Simulation summary

Within HSE06+D3(BJ), a neutral tin vacancy defect (site 1 of 2) in ordered SnW0.5Mo0.5S4 [P3m1] (36-atom cell, chemical potentials of the pure elements) (remark: doubtful: it includes the strain energy of another functional's geometry) is found to have a formation energy of 5.1 eV.

Within r2SCAN+D3(BJ), a neutral hafnium vacancy defect (site 2 of 3) in Hf3Se2Te4 [P3m1] (periodic cell with 36 atoms) is found to have a density of states within about 0.4 eV of the Fermi level of 0.285 states/eV per atom.